DFT results

cubic PaIr3 in Pm-3m, no. 221
functional: r2SCAN
heat of formation: -0.89 eV per atom

tetragonal Cd6Nb6O19Se2 in I-42d, no. 122
functional: r2SCAN
heat of formation: -2.27 eV per atom